Simulation summary

V_Si close to the interface between nitrided SiO2 and the polar faces of 4H-SiC, 3.2 Å into the 4H-SiC from interface 1, the Si face, (0001), of 4H-SiC against nitrided SiO2, at a site bonded to 4 C, Fermi level at the VBM of 4H-SiC, against Si by r²SCAN (remark: one site in one model; not checked against measurements) → formation energy of the defect with charge q = -1 8.07 eV, formation energy of the defect with charge q = -2 9.78 eV, formation energy of the defect with charge q = -3 12.19 eV, formation energy of the defect with charge q = -4 15.07 eV
bare monoclinic ZrO2(-111), C atom (in C2H6N; bonded to 3 H and N; C-N 1.43 Å) of the adsorbed product of the step Hf(NMe2)3* → Hf(NMe2)2* + NMe2* (earlier: Hf(NMe2)4 dissociates at its bond to NMe2), coverage 0.75 per nm² by r²SCAN ΔSCF on r²SCAN+rVV10 geometries (remark: not checked against measurements; the product may have lower forms) → C 1s binding-energy shift relative to gas-phase Hf(NMe2)4 (C bonded to 3 H and N), averaged over 8 atoms of this kind 0.18 eV, C 1s ΔE_i, initial-state part, relative to C bonded to 3 H and N in gaseous Hf(NMe2)4, averaged over 8 such atoms 1.54 eV, final-state part of the C 1s binding-energy shift vs. the mean of 8 C atoms bonded to 3 H and N in gas-phase Hf(NMe2)4 -1.36 eV
amorphous GaZnO_x (Ga/Zn = 2/1), O atom (bonded to 3 Ga; 3.18 Å from the defect) at an O vacancy (charge 0; the missing O was bonded to 2 Ga and 1 Zn; nearest metals Ga at 1.5 Å, Ga at 1.5 Å, Zn at 2.3 Å, Ga at 2.9 Å and Ga at 3.3 Å) by HSE06 on r²SCAN geometries (remark: such values missed their lab check; a learned potential made the glass) → ¹⁷O quadrupolar coupling constant C_Q 5.09 MHz
rock salt Al0.67Sc0.33N with Hf on 2.08% of the cation sites and C on 2.08% of the anion sites, stress-free, one quasi-random Al31Sc16HfCN47 cell by r²SCAN+rVV10 → ECN of Al 5.8, mean bond distance of Al to its bonded neighbours 2.073 angstrom, ECN of Sc 5.9, mean bond distance of Sc to its bonded neighbours 2.166 angstrom, ECN of Hf 5.9, mean bond distance of Hf to its bonded neighbours 2.156 angstrom
AlN (aluminum nitride), N_Al center, defect charge +1, Cs point symmetry by r²SCAN → interatomic distance d_N–N from the defect N, averaged over 3 adjacent N atoms 1.509 angstrom, net spin magnetic moment 1 μ_B
gas-phase dissociative electron attachment e⁻ + MgCpPh → MgPh + Cp⁻ by PBE0-D3(BJ)//ωB97X-D3(BJ) (remark: not checked against measurements) → reaction threshold energy from thermochemistry at 0 K 1.73 eV
amorphous SiO2 surface with 4.1 fluorine atoms per square nanometer, etch step (*O)3SiF + FNO(g) → (*O)2SiF2 + *ONO (FNO breaking the Si-O back bond), central Si with r(Si–F) = 1.56 Å and r(Si–O) = 1.61, 1.62, 1.64 Å before reaction, scissile bond 1.64 Å, A_cell = 1.45 nm² by r²SCAN+rVV10 (remark: one patch of a glass that a learned potential made; one site of one small amorphous model; the surface is metastable, as it has a lower form) → change in outward dipole moment per cell from the initial surface to the transition state -0.25 e Å, change in outward dipole moment per cell from the initial surface to the adsorbed products -0.02 e Å
solid Zr2(thd)2(OiPr)6, P-1 molecular solid, Z(prim) = 1, ordered approximant of a disordered structure by r²SCAN+rVV10//rev-vdW-DF2 (remark: the same calculation in rev-vdW-DF2 missed its lab check on differences between like compounds; melting and decomposition are ignored; a very soft mode may overstate the entropy and pressure) → log10 of the vapor pressure in Pa at 175 °C -0.9, log10 of the vapor pressure in Pa at 225 °C 1.5, log10 of the vapor pressure in Pa at 275 °C 3.4
CH3OH* dissociation to CH3O* + H* on CO/Mo(110) with 12.5 CO species/nm², surface cell area 1.12 nm² by r²SCAN+rVV10//rev-vdW-DF2 (remark: the same calculation in rev-vdW-DF2 missed its lab check on clean surfaces' barriers) → E_TS − E_IS, with the adsorbed reactant as initial state 0.56 eV, reverse barrier height, E_b,rev, from products at infinite separation on the surface 1.87 eV, ΔE_TS relative to the clean surface (gas-phase reference for both) 0.34 eV
wurtzite BeO (space group P63mc), F on O's site, net spin 1 μB at charge -2 and 0 μB at charge -3, in a metastable form at charge -2 by r²SCAN (remark: it has rearranged away from the named sites; one charge is never the lowest (negative U)) → configuration-coordinate difference ΔQ between the q = -2 and q = -3 equilibrium geometries 4.66 amu^½ Å, max. atomic displacement, -2/-3 0.84 angstrom
amorphous Ga-Zn oxide (Ga:Zn = 5:1), O atom (bonded to 3 Ga at 1.81 to 2.04 Å), defect-free, quenched sample 8 by r²SCAN (remark: such values missed their lab check; a learned potential made the glass) → ¹⁷O quadrupolar coupling constant C_Q 5.48 MHz, quadrupolar asymmetry 0.42
orthorhombic antipolar ZrO2 (space group No. 61, Pbca) containing magnesium on 6.25% of its cation sites and charge-balancing oxygen vacancies on 3.12% of its O sites, epitaxially strained to the (001) plane of the polar phase at +2% biaxial strain, in its own lowest-energy orientation, single Zr30Mg2O62 SQS by HSE06 on r²SCAN+rVV10 geometries (remark: not checked against measurements) → highest occupied state relative to that of the polar Pca2_1 film (anion alignment) -0.02 eV, ΔE_CBM vs polar Pca21 film (anion alignment) -0.14 eV